DFT (r2SCAN) run on Bi2 Ru3 Ti2 (space group R3m, no. 160), on the lattice of Ti2Ru3Sb2 (remark: without LO-TO splitting) finished: maximum zone-center phonon frequency (no LO-TO splitting) = 270 cm⁻¹